Calculations on Heusler AlTiCu₂(110) with r2SCAN yield a surface energy of 1.96 J/m2.
With r²SCAN+rVV10, we obtain for TlBiS₂(0001) on a Sb₂Te₃(0001) substrate a work of separation of 0.267 J/m², a shortest distance across of 3.46 Å and an interface dipole of -0.229 eV.
With r²SCAN+rVV10, we obtain for TiAlN₂(001) [rock salt (100)] on a BeS(110) substrate (remark: this method failed a lab check: work of separation) a work of separation of 0.814 J/m².
With r²SCAN+rVV10, we obtain for BaZnF₄(010) on a tetragonal BaTiO₃(110) substrate a work of separation of 0.935 J/m², a shortest distance across of 2.57 Å and an interface dipole of -0.0546 eV.